We ran GW (G0W0@r2SCAN) on Sr3SnSe4 (space group R-3m) (start: r²SCAN) and found that its calculated energy band gap is 2.5 eV.
When Cs1 O2 Sb1 (space group C2/c) is calculated with r2SCAN+rVV10, the cell volume per atom is 23 Å³ per atom.
We ran r2SCAN+rVV10 on H1 La1 Ni1 Sn1(001) surface (space group Pnma) (no spin) and found that its WF is 2.4 eV.
When SiC: 4H-SiC with 1 Al and 2 C added, and 2 Si removed, in charge state −1, structure e77e00 is calculated with PBEsol, the energy change from the start is -4.39 eV.